Computed values

r2SCAN+rVV10 run on Sc7NiCl12 (space group R-3), zirconium substitutional on scandium (next to 6 Cl), 1 in every 14 substituted finished: net spin moment of the cell = 3 μB, largest spin moment on one atom = 1.137 μB
vdW-DF-cx+U run on Y3CoAlS7 (space group P63), neutral Al-on-Y antisite, 24-atom cell finished: net spin moment of the cell = 4 μB, largest spin moment on one atom = 2.288 μB
hybrid DFT (HSE06) run on ZnGeO3 (space group Pnma), Si substituting for Zn, 1 in 8 (remark: doubtful) finished: net spin moment of the cell = 0.500 μB, largest spin moment on one atom = 0.178 μB
DFT (LDA) run on CuIn2Se3Cl (space group P1), neutral chlorine monovacancy, supercell of 35 atoms (remark: doubtful: the moment doesn't fit the electron count, so bands are partly filled on this k-mesh) finished: net spin moment of the cell = 0.879 μB, largest spin moment on one atom = 0.131 μB
DFT (r2SCAN) run on tavorite LiFeSO4F (space group P-1), neutral iron monovacancy (site 1 of 2), supercell of 32 atoms (remark: doubtful: the moment doesn't fit the electron count, so bands are partly filled on this k-mesh) finished: net spin moment of the cell = 5.051 μB, largest spin moment on one atom = 3.907 μB
WC run on MgFe2O4 (magnesium ferrite) (space group P2/m), ruthenium substitutional on iron, 1 in every 8 substituted finished: net spin moment of the cell = 2 μB, largest spin moment on one atom = 3.568 μB
SCAN run on rhombohedral BaTiO3 (space group R3m), Na substituting for Ti, 1 in 7 finished: net spin moment of the cell = 3 μB, largest spin moment on one atom = 0.210 μB
r2SCAN+D3(BJ)-ATM run on ordered Cd0.5Zn0.5O (space group I-42d), neutral zinc monovacancy, supercell of 32 atoms finished: net spin moment of the cell = 1.93 μB, largest spin moment on one atom = 0.332 μB
DFT (r2SCAN) run on Cd2HgS2Se (space group I-4m2), arsenic substitutional on sulfur, 1 in every 10 substituted (remark: doubtful) finished: net spin moment of the cell = 0.258 μB, largest spin moment on one atom = 0.049 μB
DFT (r2SCAN) run on Cs2As3 (space group Fmmm), silicon substitutional on arsenic (site 2 of 2), 1 in every 18 substituted finished: net spin moment of the cell = 1 μB, largest spin moment on one atom = 0.175 μB
PBEsol+U run on tetragonal strontium molybdate, copper substitutional on molybdenum, 1 in every 4 substituted finished: net spin moment of the cell = 3 μB, largest spin moment on one atom = 0.576 μB
optB88-vdW run on Ba2TlNbO6 (space group R-3), neutral antisite thallium on the barium sublattice, supercell of 30 atoms (remark: doubtful: the moment doesn't fit the electron count, so bands are partly filled on this k-mesh) finished: net spin moment of the cell = 0.875 μB, largest spin moment on one atom = 0.220 μB